{"compound": "ordered Sc0.25Al0.75N", "space_group": "Pm", "system": "+3% biaxial strain in the (100) plane", "method": "DFT-HSE06", "theoretical electronic band gap [eV]": 4.4}